Calculated properties

Compound	Case	Method	Remark	Adsorption energy before reaction (negative if bound) [eV]	Reaction energy (from the separated reactants to the separated products) [eV]	Reaction energy (from the separated reactants to the adsorbed products, before desorption) [eV]	Desorption energy of the gaseous product [eV]
α-cristobalite SiO2(101) with 4.9 single silanols per nm²	reaction O-H* + LaCp3 → O-La(C5H5)2* + CpH (first ligand exchange), 1.63 nm² cell	HSE06-D3(BJ)//r²SCAN+rVV10 with a ωB97M-V cluster correction	not checked against measurements	-1.73	-0.39	-1.43	1.04